Calculated properties

Task: estimate the r²SCAN result for a sheet of ordered TiS1.5Se0.5 (uniaxial Δa/a0 = -2%, with a the shortest lattice vector).
Answer: ionization energy 6.15 eV

Q: What does GGA-PBE give for a sheet of ReMo2NbS8 (ε_biax = +1% in plane)?
A: The ionization energy is 5.45 eV.

Task: estimate the rSCAN result for a sheet of Bi2Sb2SeTe5 (remark: doubtful).
Answer: ionization energy 5.25 eV

Task: estimate the GGA-PBE result for a sheet of ordered In0.75Ga0.25Te (ε_biax = -1.5% in plane) (remark: doubtful).
Answer: ionization energy 5.47 eV

Q: What does GGA-PBEsol give for a sheet of Sn3MgO4 (remark: doubtful)?
A: The ionization energy is 5.40 eV.

Q: What does GGA-PBE give for a sheet of SnSe?
A: The ionization energy is 4.36 eV.

Q: What does r²SCAN give for a sheet of CaSn3O4 (remark: doubtful)?
A: The ionization energy is 5.42 eV.

Task: estimate the GGA-PBEsol result for a sheet of GaSBr.
Answer: ionization energy 6.28 eV

Q: What does LDA+U give for a sheet of SbNbC2 (constrained to the SbVC2 lattice) (remark: doubtful)?
A: The ionization energy is 6.36 eV.

Q: What does GGA-PBE give for a sheet of HfZrSiGeTe8 (-1% uniaxial strain along a shortest lattice vector) (remark: doubtful)?
A: The ionization energy is 4.63 eV.

Q: What does HSE06+D3(BJ)-ATM give for a sheet of InS (+3.2% uniaxial strain in its plane, at right angles to a shortest lattice vector)?
A: The ionization energy is 6.89 eV.

Q: What does GGA-PBEsol give for a sheet of SnGeS2Se2 (+2% uniaxial strain along a shortest lattice vector, other dimensions held)?
A: The ionization energy is 5.97 eV.

Q: What does r²SCAN give for a sheet of GeSb2Te4 (remark: doubtful)?
A: The ionization energy is 4.68 eV.

Task: estimate the DFT-LDA result for a sheet of ZrHf2S2Se4 (ε_biax = +2% in plane).
Answer: ionization energy 6.09 eV

Q: What does r²SCAN give for a sheet of ordered InTe0.5Se0.5 (remark: doubtful)?
A: The ionization energy is 5.67 eV.

Task: estimate the DFT-LDA result for a sheet of ordered W0.5Mo0.5O3 (remark: doubtful).
Answer: ionization energy 8.48 eV

Task: estimate the GGA-PBE result for a sheet of MoS3 (uniaxial Δa/a0 = +0.75%, with a the shortest lattice vector) (remark: doubtful: the cells may differ in a second way, such as a distortion that only some of them made, so their differences needn't come from the stated change).
Answer: ionization energy 6.51 eV

Task: estimate the HSEsol result for a sheet of HAlO2 (remark: doubtful: the run may have ended in a false, metastable or unconverged electronic or spin state).
Answer: ionization energy 6.99 eV

Q: What does GGA-PBEsol give for a sheet of BiSbTe3 (ε_biax = +3% in plane)?
A: The ionization energy is 5.32 eV.

Task: estimate the r²SCAN result for a sheet of WMoSe4.
Answer: ionization energy 5.46 eV

Q: What does HSE give for a sheet of GeSb2Se4 (remark: doubtful)?
A: The ionization energy is 5.00 eV.

Q: What does AM05 give for a sheet of ScBiSeTe2 (uniaxial Δa/a0 = +4.8%, with a the shortest lattice vector)?
A: The ionization energy is 5.54 eV.

Task: estimate the DFT-LDA result for a sheet of MoS2.
Answer: ionization energy 6.16 eV

Task: estimate the HSE06@PBE result for a sheet of Bi2Te3.
Answer: ionization energy 5.69 eV